Simulation summary

| Crystal | Symmetry | System | Functional | Remark | Result |
|---|---|---|---|---|---|
| CdV2O6(010) surface | #12 | thickness t = 7.2 Å | DFT-r2SCAN | - | surface energy σ 0.61 J/m² |
| ZnIn2 | I4/mcm | (101) surface, 6.5 Å film | DFT (LDA) | doubtful: it includes the strain energy of another functional's geometry | surface energy σ 0.76 J/m² |
| ordered Zr0.25Ti0.75Si2 | #38 | neutral missing Ti atom (v_{Ti}) (site 2 of 2), 36-atom supercell, referenced to the pure elements | PET-OMat-S (machine-learned potential) | - | E_form 3.01 eV |
| Ta3Ru5B2 | #127 | Ti incorporated on the Ta sublattice (Ti_{Ta}) (8-fold site), on 1 of 12 sublattice sites | SevenNet-0 (machine-learned potential) | - | substitutional energy -1.00 eV |
| Ga3Al3Sb3BiAs2 | #8 | - | DFT (LDA) | doubtful: it includes the strain energy of another functional's geometry | formation energy referenced to the R3m phases of GaAlSbBi and GaAlSbAs -2.796 meV per atom |
| NbW2S5Se | #8 | - | PBE+D3(BJ) | - | mean atomic volume 18.0 Å3/atom |
| Al2NP | #160 | - | DFT-PBEsol | - | frequency of the lowest Γ-point optical mode (negative values denote imaginary frequencies) 147.5 cm^-1 |
| ordered YSc0.5In0.5N2 | #12 | neutral missing In atom (v_{In}), 32-atom simulation cell | DFT-PBEsol | doubtful: the moment doesn't fit the electron count, so bands are partly filled on this k-mesh | calculated width of the largest electronic gap close to E_F 0.996 eV; calculated HOMO-LUMO gap 0.000 eV |